DFT results

r²SCAN+rVV10 gives orthorhombic Br₃Cu₂Rb in Cmcm, no. 63 a ΔH_f of -0.90 eV per atom. DFT-r2SCAN predicts that tetragonal ZnBeF₄ (zinc fluoroberyllate) in I4₁/a, no. 88 has a ΔH_f of -2.97 eV per atom. r²SCAN+D4 gives Hg2SbF7 in C2/m a ΔH_f of -2.09 eV per atom. r²SCAN+rVV10 gives tetragonal Ag₂P₂Si in I-42d, no. 122 a ΔH_f of -0.11 eV per atom.